Simulation summary

r2SCAN run on tetragonal intermetallic ZrIr2Pd (P4/mmm, no. 123), with the lattice vectors of ZrIr2Ni finished: density of states within about 0.2 eV of the Fermi level = 0.550 states/eV per atom, mean Fermi velocity = 5.595 10⁵ m/s, Drude plasma energy (mean over directions) = 5.941 eV, Drude plasma energy (in the basal plane) = 6.197 eV, Drude plasma energy (along c) = 5.393 eV, resistivity times mean free path, ρλ (mean over directions) = 9.047 10⁻¹⁶ Ω m²
HSE06 run on orthorhombic strontium calcium tin oxide (SrCaSnO4) (Pmc21, no. 26) finished: bulk modulus = 122 GPa